First-principles data

With LDA, we obtain for In2Al2P3As [R3m] a calculated lowest direct band-gap energy E_dir of 0.873 eV.
Calculations on Pb5Sn2S5Se2 [R3m] with PBEsol (remark: without LO-TO splitting) yield a highest optical phonon frequency at Γ of 232 cm-1.
With LAK, we obtain for SrAg2P2 [I4/mmm] (with the lattice vectors of SrPd2P2) a mean density of states in a window of roughly ±0.2 eV centred on E_F of 0.116 states/eV per atom.
Calculations on InAl3N3As [Pm] with PBEsol yield a mean density of states in a window of roughly ±0.2 eV centred on E_F of 0.075 states/eV per atom.
With HSE06, we obtain for NiAu2Cu [Pmmm] a lowest optical-branch frequency at the BZ center (negative for an imaginary mode) of 76.62 cm-1.
Calculations on La2YInN [P4/mmm] with PBEsol yield a compression modulus of 78 GPa.
Calculations on Rb2PoI6 [I4/m] with r²SCAN yield a static dielectric constant of 9.1.
Calculations on YZrZn4 [F-43m] with r²SCAN yield a crystallographic density D_x of 6.955 g/cm^3, an average distance from each atom to its closest neighbor of 2.790 Å, a unit cell dimension a of 7.499 Å and a mean Zn-site bond distance (CN = 6) of 2.651 Å.